First-principles data

According to r²SCAN, YTi2Si2 [I4/mmm] has a plasma energy of 2.32 eV, a Fermi velocity vF (rms) of 3.48 ×10⁵ m/s, a product of resistivity and mean free path of 34.1 ×10⁻¹⁶ Ω m², a lowest Drude plasma frequency of 2.26 eV, a highest plasma frequency ωp in any direction of 2.34 eV and a figure of merit ρλ along the optimal transport axis of 33.7 ×10⁻¹⁶ Ω m². At the r²SCAN level, the Hf-V-W compound HfV4W [F-43m] shows an interband part of Im ε(ω) at a photon energy of 3 eV of 17 and an interband part of Im ε(ω) at a photon energy of 5 eV of 11.